cubic SrVO3 [Pm-3m] by r2SCAN meta-GGA -> formation energy per atom -3.04 eV per atom
MoSc2O5 [Pnnm, #58] by r2SCAN meta-GGA -> formation energy per atom -3.13 eV per atom
Mo3S7 [Cm, #8] by r²SCAN+rVV10 -> formation energy per atom -0.88 eV per atom
VZnC [P4/nmm] by r2SCAN meta-GGA -> formation energy per atom -0.33 eV per atom
Cr6Ti6Ge3SiSb2 [P-6, #174] by r2SCAN meta-GGA -> formation energy per atom -0.41 eV per atom
Ta7B2 [P2/m, #10] by r2SCAN meta-GGA -> formation energy per atom -0.32 eV per atom
LaYSiS5 [P21/c] by r²SCAN+rVV10 -> formation energy per atom -1.89 eV per atom
Ni2Li6NaN3 [P-3m1, #164] by r2SCAN meta-GGA -> formation energy per atom -0.35 eV per atom
Zn2Co3Mg [R3m, #160] by r2SCAN meta-GGA -> formation energy per atom 0.01 eV per atom
NbLaO3 [P21, #4] by r²SCAN+rVV10 -> formation energy per atom -3.29 eV per atom
MnCoAl2 [Cmcm] by r2SCAN meta-GGA -> formation energy per atom -0.30 eV per atom
Zr2PON [P-3m1, #164] by r²SCAN+rVV10 -> formation energy per atom -2.25 eV per atom